Within GGA-PBEsol, Cu₂ZnPbTe₄ [#42] is found to have an average volume per atom of 28.8 Å³/atom.